Calculated properties

Task: estimate the r2SCAN meta-GGA result for Sb substituting for Si at the Σ5 (210)[001] symmetric tilt grain boundary in fluorite NiSi₂ (most stable site, one solute atom per 1.30 nm²).
Answer: solute-to-nearest-Ni distance for the Sb solute 2.55 Å, solute-to-nearest-Si distance for the Sb solute 2.64 Å, Sb solute charge from Bader analysis 0.32 e and atomic volume of the Sb solute (Voronoi) 18.9 Å^3